* reduced-density amorphous InGaZnO4 (ρ = 5.24 g cm⁻³), In atom (with a share of the trapped electrons; neighbours O at 2.08, 2.15 and 2.33 Å; nearest metal Zn at 2.64 Å; 1.46 Å from the defect) at an O vacancy holding one H (charge -1; as H on metal; the missing O was bonded to 1 In, 1 Ga and 1 Zn; nearest metals In at 1.5 Å, Ga at 1.7 Å, Zn at 1.9 Å, Zn at 3.4 Å and Zn at 3.4 Å): r2SCAN (remark: a learned potential made the glass; metals trap two of the electrons, and in HSE06 such forms are almost never as stable as charge +1) excess s-electron population in the atomic sphere over that of the same atom in the absence of the defect 0.17